DFT results

Compound; Case; Functional; Remark; Reverse barrier from the adsorbed products [eV]
α-cristobalite SiO2(101) surface with a single-silanol density of 4.9 nm⁻²; "reaction O-Hf(NEtMe)3* + H2Se → O-Hf(NEtMe)2(SeH)* + HNEtMe (co-reactant's ligand exchange; following O-H* + Hf(NEtMe)4 → O-Hf(NEtMe)3* + HNEtMe; the grafted Hf is bonded to one O and one OH of the surface), 1.63 nm² supercell"; r²SCAN+rVV10; "this method missed its lab check on barriers; a lower path may exist; other bonds change too"; 0.74